Computed values

Within r2SCAN+U, the (010) face of nickel ultraphosphate (space group P2₁/c, No. 14) (outermost layer O, subsurface O and O) is found to have a local moment on the nickel atoms nearest the surface of 1.71 μB.